compound  symmetry  case  method  vibrational energy ħω of I in the fixed host (lowest of three modes) [meV]  vibrational energy ħω of I in the fixed host (middle of three modes) [meV]  vibrational energy ħω of I in the fixed host (highest of three modes) [meV]
RhSi  Pnma  interstitial I, most stable site, I takes a site of Si and pushes that atom out, I next to 6 Rh and 4 Si, host Si displaced off the lattice sites  r2SCAN  20  23  24